- the aqueous cleavage of the Ge-O bond of Ge(OH)3-OGe(OH)3 (a cluster model of GeO2) by OH⁻, 6 further explicit waters, etchant at 1 mol/L, associative path: r2SCAN-D4/SMD//B3LYP-D4 (remark: this method missed its lab check) Gibbs free energy of association of the separated reactants into the reactant complex at 25 °C -30.3 kJ mol⁻¹, ΔG at 25 °C from the separated reactants to the first transition state (Ge–O bond formation with hydrogen transfer) -28.0 kJ mol⁻¹, free energy ΔG of the reaction intermediate referenced to infinitely separated reactants (adduct, 25 °C) -37.7 kJ mol⁻¹, G_rel(TS2) at 25 °C (Ge–O bond rupture, isolated reactants = 0) -14.8 kJ mol⁻¹, Gibbs free energy change from the separated reactants to the product complex at 25 °C -32.6 kJ mol⁻¹
- amorphous In-Ga-Zn oxide (In:Ga:Zn = 1:3:6), In atom (bonded to 5 O; 3.01 Å from the defect) at interstitial H (charge -1; as a hydroxyl; nearest metals Ga at 2.5 Å, Zn at 2.5 Å, In at 3.0 Å, In at 3.0 Å and Ga at 3.0 Å): r2SCAN (remark: not checked against measurements; a learned potential made the glass; it may ionize in a larger cell; metals trap two of the electrons, and in HSE06 such forms are almost never as stable as charge +1; without the cell's charged background, about 0.2 eV higher per unit of positive charge; with the core hole its sign may differ) initial-state indium 1s core-electron binding energy minus its mean value in the film without defects 0.07 eV, initial-state In 1s core-level binding energy shift relative to the same atom in the defect-free structure 0.15 eV